Computed values

| Formula | Symmetry | Functional | Bulk modulus K [GPa] |
|---|---|---|---|
| InAgRbCsCl6 | F-43m | revPBE | 22 |
| AlSc2YN4 | Pmmm | DFT (LDA) | 217 |